DFT results

zircon-type ZrSiO₄, interstitial fluorine (Fᵢ) diffusion, path: the lowest for long-range travel along one line, charge -1 by DFT (r2SCAN) (remark: not checked against measurements) → activation barrier for hopping 0.13 eV